First-principles data

According to GAM, tetragonal LiSrSb (space group P4/nmm) has a θD from elastic constants of 244.3 K.
According to DFT (PBEsol), monoclinic Cd2Hg2S3Te (space group Pm) has a θD from elastic constants of 164.5 K.
At the DFT (PBEsol) level, triclinic BaSrAl4O8 (space group P1) shows a θD from elastic constants of 448.9 K.
At the HISS+SOC level, trigonal LaCu2InO4 (space group P-3m1) shows a θD from elastic constants of 293.6 K.
At the PET-OMAD-S (machine-learned potential) level, orthorhombic In5As4Sb (space group Imm2) shows a θD from elastic constants of 219.5 K.
At the DFT (PBEsol) level, tetragonal MgZrGa2 (space group P4/mmm) shows a θD from elastic constants of 413.1 K.
At the vdW-DF3-opt2 level, trigonal La2SSeH2 (space group P-3m1) shows a θD from elastic constants of 380.8 K.
At the DFT (PBEsol) level, Sc4GaN5 (space group I4/m) shows a θD from elastic constants of 803.0 K.
According to hybrid DFT (HSE06), rhombohedral MgSc2O (space group R-3m) has a θD from elastic constants of 498.0 K.
According to HSE12s, MoRuAg (space group I4mm) has a θD from elastic constants of 361.8 K.
At the PET-MAD-S 1.6+D3(BJ) (machine-learned potential) level, LaAlS2 (space group P21/m) shows a θD from elastic constants of 351.7 K.
At the HISS level, LaYSe4 (space group C2/m) shows a θD from elastic constants of 226.4 K.